Compound, Method, Remark, "E_ads at the most favorable site, referenced to the isolated atom, positive for binding [eV]", "Energy at the penetration transition state, referenced to the free atom [eV]", ΔE at the most stable site vs. bulk Ag [eV], Energy of the penetration transition state referenced to bulk Ag [eV], Energy of the most strongly bound site measured from the adatom state on the pristine sheet [eV], Energy relative to an adatom on the pristine sheet at the transition state for passing through [eV]
"Ag/1H-MoS₂ free-standing monolayer with one S2 double vacancy, both S atoms of a column removed (one Ag atom)", r2SCAN+rVV10, this method missed its lab check, 2.54, 1.73, 0.63, 4.90, -1.67, 2.60